DFT results

1. CH3CH2CH* → CH3CH2C* + H* step on the Al-terminated γ-TiAl(110) slab: optB88-vdW//rev-vdW-DF2 (remark: not checked against measurements) surface reaction energy ΔE, each adsorbate in its own cell -0.41 eV
2. the reaction SiFI2* → SiFI* + I* on Si-terminated MnP-type RhSi(011) (axes b < a < c): rev-vdW-DF2 (remark: not checked against measurements) surface reaction energy ΔE, each adsorbate in its own cell -0.56 eV
3. CH3CNCH3* + O* → CH3NCCH2* + OH* on Cu(111): RPBE//rev-vdW-DF2 (remark: not checked against measurements) surface reaction energy ΔE, each adsorbate in its own cell 0.47 eV
4. reaction of adsorbed Mo(CH2CHCH2) with adsorbed O to give adsorbed Mo and adsorbed CH2CH(CH2)O on the (111) surface of molybdenum: optB88-vdW//rev-vdW-DF2 (remark: this method puts whole depositions too far uphill) surface reaction energy ΔE, each adsorbate in its own cell 1.48 eV
5. SiCl3* → SiCl2* + Cl* on the Si-terminated tetragonal MoSi2(112) surface: r²SCAN+rVV10//rev-vdW-DF2 (remark: not checked against measurements) surface reaction energy ΔE, each adsorbate in its own cell -0.35 eV
6. AlN(0001), with NH2 on three in four of the top Al atoms and NH3 on the rest, reaction N-H* + HfCp2Cl2 → N-Hf(C5H5)2Cl* + HCl (HfCp2Cl2 = dichlorobis(cyclopentadienyl)hafnium), 1.00 nm² cell: ωB97M-V//r²SCAN+rVV10 (remark: not checked against measurements; crowded by its periodic images; the polar slab has an unscreened field) reaction energy to the fully separated products, referenced to the separated reactants 1.23 eV
7. the reaction Ru(Me-amd)2(CO)2* → Ru(Me-amd)(CO)2* + Me-amd* on Ru(10-11), Me-amd: N,N'-dimethylacetamidinate: r²SCAN+rVV10//rev-vdW-DF2 (remark: this method puts whole depositions too far uphill) surface reaction energy ΔE, each adsorbate in its own cell -1.27 eV
8. hydroxylated m-ZrO2(-111) with 4.5 × 10¹⁴ bridging OH/cm², reaction O-H* + MoCl5 → O-MoCl4* + HCl at a full inhibitor layer of aniline (bound by aniline + OH* → C6H6N* + H2O; 2.3 per nm²), slab cell with a surface area of 1.33 nm²: HSE06-D3(BJ)//r²SCAN+rVV10 (remark: not checked against measurements; the separated products may be too high) reaction energy to the fully separated products, referenced to the separated reactants -1.58 eV